formula  space group  case  method  remark  defect formation enthalpy ΔHf [eV]
Ca4PtO6  R-3c  neutral O vacancy, O-rich  r2SCAN meta-GGA  -  3.36
titanium trisulphide (TiS3)  P21/m, no. 11  neutral missing S atom (V_{S}), Wyckoff 2e, x = 0.03, y = 0.25, z = 0.82, sulfur-rich growth conditions  r2SCAN+rVV10  -  0.38
SrGe4O9  P321  neutral O vacancy, site 3f at 0.51 0 0.5, O-rich  r2SCAN meta-GGA  -  3.22
caesium difluorophosphate (CsPO2F2)  Pnma, no. 62  neutral missing Cs atom (V_{Cs}), cesium-rich environment  r2SCAN meta-GGA  -  6.59
Li4TaNb3O12  R3  neutral Nb vacancy, site 3a at 0 0 0.86, Nb-rich  r2SCAN meta-GGA  -  13.98
Li4LaAg5  P4/mmm, no. 123  neutral missing Ag atom (V_{Ag}), Wyck. 2h, x/a = 0.5, y/b = 0.5, z/c = 0.32, Ag-rich chemical potentials  r2SCAN meta-GGA  Another defect let the crystal relax to a form that is 5 meV per atom lower, so the crystal may be unstable, though in a metal so small a gain may come from the sampling of k-points  0.67
Ca2LaZn4Si4  Immm  neutral La vacancy, La-rich  r2SCAN meta-GGA  -  3.96
titanium trialuminide (TiAl3)  I4/mmm, no. 139  neutral missing Ti atom (V_{Ti}), Wyckoff 4e, x = 0, y = 0, z = 0.06, titanium-rich growth conditions  r2SCAN meta-GGA  -  2.35
AgAu9In2  P4/mmm  neutral Au vacancy, site 2e at 0 0.5 0.5, Au-rich  r2SCAN meta-GGA  -  -0.02
Mg5SeS4  I4/mmm, no. 139  neutral missing Mg atom (V_{Mg}), Wyckoff position 2a at (0, 0, 0), Mg-rich limit  r2SCAN meta-GGA  -  5.25
BaCd2P2  P-3m1, no. 164  neutral missing Cd atom (V_{Cd}), cadmium-rich environment  r2SCAN+rVV10  -  2.39
barium zinc niobium oxide (Ba3ZnNb2O9)  P-3m1, no. 164  neutral missing Nb atom (V_{Nb}), niobium-rich environment  r2SCAN meta-GGA  -  13.70
Ti3VN4  Pm-3m, no. 221  neutral missing vanadium atom (Va_{V}), vanadium-rich environment  r2SCAN meta-GGA  -  1.82
FeIr3  Pm-3m, no. 221  neutral missing Ir atom (V_{Ir}), iridium-rich environment  r2SCAN meta-GGA  -  1.81
Ca5Si2N6  C2/m  neutral Ca vacancy, site 4h at 0 0.24 0.5, Ca-rich  r2SCAN meta-GGA  -  5.07
MoZn6  Fm-3m  neutral Mo vacancy, Mo-rich  r2SCAN meta-GGA  ends as Zn on Mo's site beside a vacancy of Zn  1.31
Bi2Mg4O9  P-3c1, no. 165  neutral missing O atom (V_{O}), Wyckoff position 12g (0.03, 0.37, 0.92), O-rich limit  r2SCAN meta-GGA  -  1.95
Ba2AlNbO6  Fm-3m  neutral O vacancy, O-rich  r2SCAN meta-GGA  -  6.80
InSiS3  P-31m, no. 162  neutral missing S atom (V_{S}), sulfur-rich environment  r2SCAN+rVV10  -  2.84
Ti3GeC2  P63/mmc, no. 194  neutral missing Ge atom (V_{Ge}), germanium-rich environment  r2SCAN meta-GGA  -  1.91
Mg6GaO8  Fm-3m, no. 225  neutral missing O atom (V_{O}), Wyckoff 24e, x = 0.23, y = 0, z = 0, oxygen-rich growth conditions  r2SCAN meta-GGA  -  0.47
orthorhombic Y2TiO5  Pnma, no. 62  neutral missing Ti atom (V_{Ti}), titanium-rich environment  r2SCAN meta-GGA  -  14.05
MnPd12Ag3  P4/mmm  neutral Pd vacancy, site 1d at 0.5 0.5 0.5, Pd-rich  r2SCAN meta-GGA  -  1.12
ThPb3  Pm-3m, no. 221  neutral missing Pb atom (V_{Pb}), lead-rich environment  r2SCAN meta-GGA  -  0.51
GaMo4Te4Se4  F-43m, no. 216  neutral missing Mo atom (V_{Mo}), molybdenum-rich environment  r2SCAN meta-GGA  -  2.18
SrPdGa3  Cmcm, no. 63  neutral missing Ga atom (V_{Ga}), 4c position, (x, y, z) = (0, 0.66, 0.25), gallium-rich environment  r2SCAN meta-GGA  -  1.51
marcasite-type ruthenium diarsenide  Pnnm, no. 58  neutral missing Ru atom (V_{Ru}), ruthenium-rich environment  r2SCAN meta-GGA  -  3.33
CdP2  Pna21  neutral Cd vacancy, Cd-rich  r2SCAN meta-GGA  -  3.04
BiSiTe3  P-31m, no. 162  neutral missing Te atom (V_{Te}), tellurium-rich environment  r2SCAN+rVV10  -  1.87
Y2Fe17C3  R-3m  neutral Fe vacancy, site 9d at 0.5 0 0.5, Fe-rich  r2SCAN meta-GGA  -  2.13
Sr3NiRhO6  R-3c, no. 167  neutral missing Sr atom (V_{Sr}), strontium-rich environment  r2SCAN+U  -  6.87
Ba2MgSi2O7  P-421m  neutral Ba vacancy, Ba-rich  r2SCAN meta-GGA  -  10.98